Simulation summary

ZrPbO4 in P2/c, monoclinic by r²SCAN+rVV10 -> maximum acousto-optical figure of merit n⁶p²/(ρv³) for longitudinal sound waves 8.99 10⁻¹⁵ s³/kg, maximum n⁷p²/(ρv) for Brillouin scattering 226 10⁻⁹ m² s/kg, pressure derivative of the average refractive index (dn/dP) -4.44 10⁻³ per GPa, highest photoelastic stress coefficient 18.88 per TPa
Sn2BeMgP4 in I-4, tetragonal by r²SCAN+rVV10 -> maximum acousto-optical figure of merit n⁶p²/(ρv³) for longitudinal sound waves 13.86 10⁻¹⁵ s³/kg, maximum n⁷p²/(ρv) for Brillouin scattering 91.7 10⁻⁹ m² s/kg, pressure derivative of the average refractive index (dn/dP) -5.27 10⁻³ per GPa, highest photoelastic stress coefficient 20.4 per TPa
eulytine (Bi4Si3O12) by r²SCAN+rVV10 -> maximum acousto-optical figure of merit n⁶p²/(ρv³) for longitudinal sound waves 2.97 10⁻¹⁵ s³/kg, maximum n⁷p²/(ρv) for Brillouin scattering 128.6 10⁻⁹ m² s/kg, pressure derivative of the average refractive index (dn/dP) 7.47 10⁻³ per GPa, highest photoelastic stress coefficient 3.41 per TPa
Cu2BaO2 in I4_1/amd, tetragonal by r²SCAN+rVV10 -> maximum acousto-optical figure of merit n⁶p²/(ρv³) for longitudinal sound waves 13.66 10⁻¹⁵ s³/kg, maximum n⁷p²/(ρv) for Brillouin scattering 443 10⁻⁹ m² s/kg, pressure derivative of the average refractive index (dn/dP) 9.26 10⁻³ per GPa, highest photoelastic stress coefficient 12.9 per TPa